* pristine TiN(100), reaction RuO4 → RuO3* + O* at a full inhibitor layer of CF3COOH (bound by CF3COOH → C2O2F3* + ½ H2; 5.6 per nm²), in-plane cell area 1.78 nm², pressure of the gas 10 Pa: transition-state theory on rev-vdW-DF2//r2SCAN+rVV10 (remark: not checked against measurements; from a constrained structure, not a true saddle; other bonds change too; the inhibitors move aside, over an unknown barrier; the top may be a constrained point on the way into the layer; with estimated vibrations) log10 of the rate constant of the reverse reaction in s⁻¹ at 250 °C -0.5
* methylated amorphous SiO2 (a model of SiOCH), with 2.8 Si-CH3 and 1.4 OH per nm², carrying the product of O-H* + Ru(C6H6)(chd) → O-Ru(C6H6)(chd·H)*, reaction Ru(C6H6)(chd·H)* + H2 → Ru(chd·H)(H2)* + C6H6 (with further changes of bonds), 1.45 nm² cell, gas at 10 Pa: transition-state theory on HSE06-D3(BJ)//r2SCAN+rVV10 (remark: not checked against measurements; a lower path may exist; one patch of a glass that a learned potential made; other bonds change too; the slab may have a lower form) log10 of the rate constant of the reverse reaction in s⁻¹ at 250 °C 8.9
* bare ruthenium(0001), reaction RuO4 → RuO3* + O* at a full inhibitor layer of 1,3-dimethylimidazol-2-ylidene (bound by IMe → C5H7N2* + ½ H2; 3.8 per nm²), in-plane cell area 1.57 nm², pressure of the gas 10 Pa: transition-state theory on r2SCAN+rVV10 (remark: not checked against measurements; from a constrained structure, not a true saddle; the inhibitors move aside, over an unknown barrier; the top may be a constrained point on the way into the layer; with estimated vibrations) log10 of the rate constant of the reverse reaction in s⁻¹ at 250 °C 6.3, log10 γ (γ = reaction probability per collision) at 250 °C 0.0
* a-HfO2 (6.7 OH/nm²), reaction O-H* + HfCp(NMe2)3 → O-Hf(C5H5)(NMe2)2* + HNMe2 (HfCp(NMe2)3 = (cyclopentadienyl)tris(dimethylamido)hafnium) at a full inhibitor layer of iodoethane (bound by EtI → C2H5* + I*; 1.7 per nm²), in-plane cell area 1.19 nm², pressure of the gas 10 Pa: transition-state theory on HSE06-D3(BJ)//r2SCAN+rVV10 (remark: not checked against measurements; a spectator ligand has slipped on or left its metal; from a constrained structure, not a true saddle; one patch of a glass that a learned potential made; with estimated vibrations) log10 of the rate constant of the reverse reaction in s⁻¹ at 250 °C 6.8
* bare copper(111), reaction Hf(NMe2)4 → C8H23HfN4* + H* (by C-H scission; Hf(NMe2)4 = tetrakis(dimethylamido)hafnium) at a full inhibitor layer of thiophene (bound by thiophene → C4H3S* + ½ H2; 4.7 per nm²), less one molecule per cell,, in-plane cell area 1.48 nm², pressure of the gas 10 Pa: transition-state theory on rev-vdW-DF2//r2SCAN+rVV10 (remark: not checked against measurements; a product has no bond to the surface, and might desorb; with estimated vibrations) log10 of the rate constant of the reverse reaction in s⁻¹ at 250 °C 9.3
* bare tungsten(110), reaction Hf(NO3)4 → HfN4O12* (with its ring open) at a full inhibitor layer of bis(dimethylamino)dimethylsilane (bound by SiMe2(NMe2)2 → SiC4H12N* + C2H6N*; 1.3 per nm²), in-plane cell area 1.48 nm², pressure of the gas 10 Pa: transition-state theory on optB88-vdW//r2SCAN+rVV10 (remark: not checked against measurements; a product has no bond to the surface, and might desorb; other bonds change too; with estimated vibrations) log10 of the rate constant of the reverse reaction in s⁻¹ at 250 °C -56.1
* NH2/NH-terminated amorphous Si3N4 (4.3 NH2/nm², 4.3 NH/nm²), reaction N-H* + Zr(NMe2)4 → N-Zr(NMe2)3* + HNMe2 (Zr(NMe2)4 = tetrakis(dimethylamido)zirconium), in-plane cell area 1.16 nm², pressure of the gas 10 Pa: transition-state theory on HSE06-D3(BJ)//r2SCAN+rVV10 (remark: r2SCAN+rVV10 missed its lab check on sticking probabilities; crowded by its periodic images; includes a surface proton's move; its edge-sharing tetrahedra may be unusually reactive; one patch of a glass that a learned potential made; the slab has a lower form) log10 of the rate constant of the reverse reaction in s⁻¹ at 250 °C 12.5
* a-Al2O3 (7.2 OH/nm²), reaction [C2H3O2]* + Hf(NMe2)4 → NMe2* + [C2H3O2]Hf(NMe2)3* (Hf(NMe2)4 = tetrakis(dimethylamido)hafnium) at a full inhibitor layer of acetic acid (bound by AcOH + OH* → C2H3O2* + H2O; 5.4 per nm²), less one molecule per cell,, in-plane cell area 1.11 nm², pressure of the gas 10 Pa: transition-state theory on r2SCAN+rVV10 (remark: not checked against measurements; in the adsorbed product the ligand only bridges to the surface; one patch of a glass that a learned potential made; the reference layer relaxed to a lower form; the slab has a lower form; with estimated vibrations) log10 of the rate constant of the reverse reaction in s⁻¹ at 250 °C -0.5
* bare Mo(110), reaction MoOF4 → MoOF3* + F* at a full inhibitor layer of aniline (bound by aniline → C6H6N* + ½ H2; 2.6 per nm²), 1.54 nm² cell, gas at 10 Pa: transition-state theory on r2SCAN+rVV10 (remark: not checked against measurements; each molecule is taken to wait as the bound ion; the inhibitors move aside, over an unknown barrier; the top may be a constrained point on the way into the layer; with estimated vibrations) log10 of the rate constant of the reverse reaction in s⁻¹ at 400 °C 5.2